HSE06 ΔSCF on r²SCAN+rVV10 geometries predicts that an F atom (bonded to Si of the surface) of reacted hexafluorobutadiene (split into C4F5 (on Si) and F (on Si)) on 2×1-reconstructed Si(100) slab with both atoms of every dimer singly H-terminated (coverage 0.85 per nm²) (remark: not checked against measurements; other products may be lower) has a F 1s binding energy shift vs. C-bonded F in gaseous C4F6 (F–C bond length 1.35 Å) of -3.38 eV.